- gas-phase dissociative electron attachment e⁻ + Ta(NtBu)(OH) → Ta(OH) + NtBu⁻: CCSD(T)//ωB97X-D3(BJ) (remark: not checked against measurements; spin-contaminated) thermochemical threshold energy at 0 K 5.92 eV
- interstitial C near the interface of amorphous HfO2 on amorphous InGaZn4O7, 1.1 Å into the amorphous InGaZn4O7 from interface 2, bonded to 3 O at charge +4, bonded to 1 In + 2 O at charge 0: r2SCAN meta-GGA (remark: one site in one model; a metastable level in HSE06; the glass itself may hold the carrier; includes a wider rearrangement of the stack; the defect moves or rebonds away from this site; not converged with the cell's size; the same calculation in HSE06 missed its lab check) transition level above valence band of amorphous InGaZn4O7 (+1/0) 1.24 eV
- amorphous InGaZnO4 with 6.9 OH per nm², band of the scissor of CH2 bonded to C and N (mixed with the antisymmetric deformation of CH3 bonded to C; 2 modes per cell) at the reacting site before the step O-SiH2(NEt2)* + H2O → O-SiH2(OH)* + HNEt2 (earlier: SiH2(NEt2)2 binds at O-H and loses NEt2 as HNEt2), 1.2 nm² cell: r²SCAN+rVV10 (remark: such values missed their lab check in r2SCAN+rVV10; one small patch, and a learned potential made the glass) harmonic wavenumber of the band's lowest mode 1471 cm-1, harmonic wavenumber of the band's highest mode 1493 cm-1
- an extra Fe atom in organosilicate glass (SiCOH) with two methyl groups to three Si, charge 0, mean over cells' lowest sites: PBEsol on r²SCAN geometries (remark: not checked against measurements; the glass is a bond-switching model) solution energy (against bulk Fe) 4.28 eV, solution energy (against a free Fe atom) -1.38 eV
- hydroxylated α-Al2O3(1-102), with 4.1 terminal OH and 4.1 bridging OH per nm², gain peak (mostly the O-H stretch of OH bonded to Al and Hf) in the infrared difference spectrum (after less before, reacting groups only, field normal to the surface, 20 cm-1 line width) of the step O-H* + HfCl4 → O-HfCl3* + HCl, 1.2 nm² cell: r²SCAN+rVV10 (remark: such values missed their lab check in r2SCAN+rVV10; the product may have lower forms) harmonic wavenumber 3799 cm-1
- gaseous Te(NEt2)(OH), name: (diethylamido)(hydroxo)tellurium: r²SCAN-D4//ωB97X-D3(BJ) (remark: not checked against measurements) vertical ionization energy 7.80 eV, adiabatic electron affinity 0.84 eV, anion vertical detachment energy 2.00 eV
- a-InGaZnO (In:Ga:Zn = 2:1:2), Zn atom (bonded to 4 O at 1.96 to 2.10 Å), defect-free, melt-quenched sample 5: HSE06 on r²SCAN geometries (remark: such values missed their lab check; a learned potential made the glass) quadrupole coupling C_Q of ⁶⁷Zn -21.4 MHz
- wurtzite ZnO, clean (10-10) surface, ordered monolayer of the phosphonic acid C12H24F3O3P (R-PO(OH)2 → RPO3H* + H*, R = 12,12,12-trifluorododecyl, H* on a surface anion), packing density 2.98 molecules/nm², 1 per supercell: rev-vdW-DF2 (remark: this kind of calculation missed its lab check) monolayer thickness (from the uncoated surface's top atom to the molecules', not counting H) 13.1 Å
- vacant O site near the interface of orthorhombic-phase Hf0.5Zr0.5O2(100) on amorphous Al2O3, site bonded to 1 Hf and 2 Zr, 2.1 Å on the orthorhombic Hf0.5Zr0.5O2 side of interface 2: HSE06 hybrid DFT (remark: one site in one model) net spin moment (charge state 0) 0.00 μB, shortest distance across the vacancy, Zr-Zr (charge state 0) 3.40 Å
- anatase TiO2 in I41/amd, N on O's site next to Y on Ti's site, charge +1, spin 1/2, about Cs symmetry: PBEsol on HSE06 geometries net spin on all the N atoms 0.61 electrons, net spin on all the O atoms 0.39 electrons, net spin on all the Ti atoms -0.01 electrons, net spin on all the Y atoms 0.01 electrons
- rhombohedral perovskite LaAlO3, nickel replacing aluminum, global-minimum configuration found for each charge state: DD-r²SCAN (remark: rough, as the host's stress is far from linear; not checked against measurements) pressure coefficient of the transition level's height above the valence band (+1/0) 20 meV/GPa, pressure coefficient of the transition level's depth below the conduction band (+1/0) -28 meV/GPa
- gaseous LaCl2(NEt2)⁻, doublet, anion of: dichloro(diethylamido)lanthanum: ωB97X-D3(BJ) La-Cl distance (center to ligand) 2.691 Å, La-N distance 2.299 Å, Cl-La-Cl angle 116 degrees, smallest Cl-La-N angle 107 degrees, largest Cl-La-N angle 113 degrees
- Ta48Ti12N40 in the amorphous state, from a melt-quench simulation: r²SCAN on PBEsol geometries (remark: one sample is partly crystalline; a learned potential made the glass) density of states at the Fermi level 0.40 states/(eV atom)
- CdTe, chlorine replacing tellurium neighboring a hydrogen interstitial, charge 0, Cs symmetry, local vibrational mode: the 2nd highest of 4, a bend or wag of H across its bonds to Cd and Cd: r2SCAN meta-GGA harmonic wavenumber 638 cm-1, harmonic wavenumber (64-site cell, one k-point) 617 cm-1, harmonic wavenumber (D in place of the defect's H) 457 cm-1
- perovskite cell of 8 SrTiO3 units with co-substitution of 4 Sr by Bi and 4 Ti by Sc, one SQS supercell, lattice and ions fully relaxed: DFT-LDA (remark: not checked against measurements) energy relative to 0.5 perovskite SrTiO3 + 0.5 perovskite BiScO3 98.5 meV per formula unit
- hydroxylated (-111) surface of monoclinic HfO2 with 2.3 terminal OH/nm² and 2.3 bridging OH/nm², band of the O-H stretch of OH bonded to Hf (one mode per cell) at the reacting site before the step O-H* + InMe3 → O-InMe2* + CH4, A_cell = 1.3 nm²: r²SCAN+rVV10 (remark: not checked against measurements) infrared intensity (per cell, field normal to the surface) 13 km/mol